First-principles data

amorphous Ge29Sb17Si13Se41
functional: HSE06
remark: a learned potential made the glass
theoretical gap without tail states: 1.72 eV

non-crystalline S₆₁.₆Se₁₆.₄Ge₁₅Sb₇
functional: r2SCAN+D3
remark: a learned potential made the glass
theoretical gap without tail states: 2.17 eV

non-crystalline Se₇₆.₅As₁₂Ge₁₁.₅
functional: HSE06
remark: a learned potential made the glass
theoretical gap without tail states: 2.36 eV

non-crystalline Te₈₂Si₁₈
functional: r2SCAN+D3
remark: a learned potential made the glass
theoretical gap without tail states: 1.08 eV

non-crystalline Te₇₈Ge₂₂
functional: HSE06
remark: a learned potential made the glass
theoretical gap without tail states: 1.27 eV

non-crystalline Se₆₀Sb₂₅As₁₅
functional: HSE06
remark: a learned potential made the glass
theoretical gap without tail states: 1.98 eV

non-crystalline S₃₅.₇As₂₄Sb₂₃Si₁₁.₅Te₅.₈
functional: r2SCAN+D3
remark: a learned potential made the glass
theoretical gap without tail states: 1.58 eV

non-crystalline Te₈₂Ga₁₀Si₈
functional: r2SCAN+D3
remark: a learned potential made the glass
theoretical gap without tail states: 0.97 eV

non-crystalline As₄₅Te₄₂Ga₁₃
functional: HSE06
remark: a learned potential made the glass
theoretical gap without tail states: 1.49 eV